Simulation summary

formula	symmetry	case	method	result
ZnK₄Sb₂(10-10) surface	#166	film thickness 5.1 Å	hybrid DFT (HSE06)	calculated band gap 0.5 eV
AlGa₅AsSb₅	#6	point defect B_Ga (site 5 of 5), 1/20 substitution	DFT (PBEsol)	ΔE_sub 2.0 eV
NbSr₆O₈	#139	point defect S_O (6-fold site), 1/16 substitution	DFT (r2SCAN)	density of states within about 0.4 eV of the Fermi energy 0.435 states/eV per atom
GaIrCaBa(11-20) surface	#160	film thickness 4.3 Å	DFT (r2SCAN)	electron work function 2.5 eV